Computed values

r²SCAN-D4//ωB97X-D3(BJ) predicts that the gas-phase dissociation Te(vinyl) → Te + C2H3 (remark: not checked against measurements) has a D_0 of 2.57 eV.

CCSD(T)//ωB97X-D3(BJ) gives gas-phase GeH3(NCO) fragmenting into GeH2(NCO) and atomic hydrogen (remark: not checked against measurements) a D_0 of 3.58 eV.

CCSD(T)//ωB97X-D3(BJ) gives gas-phase AsH2(NCO) fragmenting into AsH(NCO) and atomic hydrogen (remark: not checked against measurements) a D_0 of 2.94 eV.

PBE0-D3(BJ)//ωB97X-D3(BJ) gives gas-phase AuF2 fragmenting into AuF and atomic fluorine (remark: not checked against measurements; includes a large, rough spin-orbit shift) a D_0 of 3.10 eV.

ωB97M-V//ωB97X-D3(BJ) predicts that the gas-phase dissociation GeH3(NEt2) → GeH3 + NEt2 (remark: not checked against measurements) has a D_0 of 2.92 eV.

B2GP-PLYP-D3(BJ)//ωB97X-D3(BJ) gives gas-phase PtOF2 fragmenting into PtOF and atomic fluorine (remark: not checked against measurements; a ground state's spin is unsure) a D_0 of 2.57 eV.

r²SCAN-D4//ωB97X-D3(BJ) gives gas-phase MoOF2 fragmenting into MoF2 and atomic oxygen (remark: not checked against measurements) a D_0 of 6.88 eV.

ωB97M-V//ωB97X-D3(BJ) gives the gas-phase dissociation Sn(OH)(dmap) → Sn(OH) + dmap (dmap: 1-dimethylamino-2-propoxo) (remark: not checked against measurements) a D_0 of 4.18 eV.